First-principles data

FrSrB3H12 in P2_12_12; DFT-r2SCAN; ΔE_hull 0.0 meV/atom; density ρ 2.96 g/cm3; E_form (SOC) -0.453 eV atom⁻¹